First-principles data

Calculations on 2H-MoS2 (No. 194) with vdW-DF-cx yield a formation energy of -1.0 eV per atom. In experiments on MoS2 (P63/mmc), the formation enthalpy is -276.1 kJ/mol (molybdenite, C7, 298.15 K).
Calculations on Li4Cu(C6H4O3N)4(OH)·3H2O (No. 1) with r2SCAN+D4 yield a bulk modulus of 23 GPa.
With HSE06, we obtain for RuCrSr2O8 (No. 119) a theoretical band gap of 2.4 eV.
With PBEsol, we obtain for MnNb11Si24 (No. 21) a shear modulus of 146 GPa and a Young's modulus of 348 GPa.
Calculations on ReMo4NbSi2 (No. 115) with r2SCAN yield a shear modulus of 137 GPa and a Young's modulus of 351 GPa.
With r2SCAN, we obtain for Sn6Mn6Sc (No. 191) (remark: the magnetic order is undecided) a magnetic moment of 0.0 μB per atom.
Calculations on Lu4Na2Si8PN17 (No. 1) with r2SCAN yield a volume of 12 Å³ per atom.
Calculations on TbCsTeI2 (No. 62) with r2SCAN+rVV10 yield a density of 5.39 g/cm³ and an energy above competing phases of 10 meV/atom.
With r2SCAN, we obtain for OsTi2 (No. 139) a volume of 15 Å³ per atom.
With r2SCAN, we obtain for Co2Lu3Si3 (No. 63) a volume of 17 Å³ per atom.
With r2SCAN, we obtain for the (001) surface of FePd13 (C2/m) a work function of 4.8 eV.
Calculations on Al2La (No. 141) (ion: Al, by: vacancy, directions: 1) with a search for hops corrected in HSE06 (with a learned potential, which alone relaxed some or all structures) yield a migration barrier for Al by vacancies along the easiest path, by HSE06 of 0.66 eV.
Calculations on AuRb3Se2 (No. 167) with HSE06 yield a theoretical band gap of 3.0 eV.
With r2SCAN, we obtain for Hf4RbN5 (No. 160) a bulk modulus of 177 GPa.
With r2SCAN, we obtain for Bi3CsO5 (No. 14) a volume of 21 Å³ per atom.
With r2SCANh, we obtain for ZnCa4O5 (No. 79) a magnetic moment of 0.0 μB per atom.
Calculations on RbCsTe2 (No. 26) with G0W0 with spin-orbit coupling yield a theoretical band gap of 2.4 eV.
Calculations on TmAg3Cl6 (R-3) with HSE06 (remark: 4f levels left out) yield a theoretical least direct gap of 4.20 eV and a theoretical band gap with spin-orbit coupling of 4.07 eV.
Calculations on Ac3Sb2N (Pnma) with r2SCAN+rVV10 yield a theoretical band gap of 0.4 eV.
Calculations on FeMn4BaGe2Sb (No. 99) with r2SCAN yield a volume of 20 Å³ per atom.
With HSE06, we obtain for InCuPt2Hf3Ge2 (No. 156) a theoretical least direct gap of 1.44 eV and a theoretical band gap with spin-orbit coupling of 0.82 eV.
With r2SCAN, we obtain for Sc17KSe25 (No. 1) a bulk modulus of 55 GPa.
With r2SCANh, we obtain for AlInLa2O6 (No. 14) a theoretical least direct gap of 5.97 eV, a density of 6.90 g/cm³ and an energy above competing phases of 39 meV/atom.
With HSE06, we obtain for Al3SbI6 (P21) a theoretical band gap of 3.3 eV.